With r2SCAN+rVV10, we obtain for a free-standing TiO2(101) thin film (rutile, P42/mnm, 6 cation layers) (in-plane lattice relaxed, with areas as cut, bare) (remark: not checked against measurements; these methods wrongly put other TiO2 phases below rutile) an energy with the rutile-structured bulk (P42/mnm) taken as zero of 380.0 meV per cation.